Simulation summary

When Pt3Al (Pm-3m) (-2.4% biaxial strain in the (001) plane) is calculated with PET-OMAD-S (machine-learned potential), the volume is 14.2 Å³ per atom. We ran r2SCAN on ZrCu2Ga (Fm-3m) (-1.5% uniaxial strain along [111]) and found that its volume is 14.7 Å³ per atom. We ran MACE-MPA-0 (machine-learned potential) on YbHgSn (P63mc, no. 186) (biaxially strained by +2% in the (0001) plane, cell otherwise fixed) and found that its energy relative to the unstrained cell is 9.125 meV/atom and its mean in-plane stress, positive in tension is 2.629 GPa. When Al5Bi3Se3 (Pmm2) is calculated with r2SCAN, the formation energy is -0.40 eV per atom. We ran PET-MAD-S 1.6 (machine-learned potential) on PbSn4Te5 (C2/m, no. 12) and found that its shear modulus (Hill average) is 20.58 GPa, its Young's modulus (Hill average) is 52.32 GPa, its Poisson's ratio (Hill average) is 0.271, its longitudinal speed of sound in a polycrystal is 3.147 km/s, its transverse speed of sound in a polycrystal is 1.763 km/s and its elastic Debye temperature is 181.9 K. We ran r2SCAN on ZnAl3 (P-6m2, no. 187) and found that its lowest optical phonon at the zone centre (negative if imaginary) is 57.71 cm⁻¹. When In3GaAlN5 (R3m, no. 160) is calculated with PET-MAD-S 1.6 (machine-learned potential), the shear modulus (Hill average) is 70.61 GPa, the Young's modulus (Hill average) is 184.1 GPa, the elastic constant C11 is 264.0 GPa, the elastic constant C12 is 102.6 GPa, the elastic constant C13 is 85.61 GPa and the elastic constant C33 is 333.0 GPa. When BaSrZn2Sn2 (P-3m1) is calculated with HSE12, the volume is 30.1 Å³ per atom. We ran PBEsol on TiPt2 (Immm) (remark: without LO-TO splitting) and found that its highest zone-center phonon is 228 cm⁻¹. We ran HSE06+D3(BJ) on MgVI4 (P2/m, no. 10) and found that its theoretical band gap is 3.32 eV. When TaNbCo4Al6 (I4/mmm) is calculated with r2SCAN, the density of states within about 0.4 eV of the Fermi level is 0.485 states/eV per atom. We ran r2SCAN-L on Au3In (Pm-3m, no. 221) and found that its density of states within about 0.4 eV of the Fermi level is 0.335 states/eV per atom.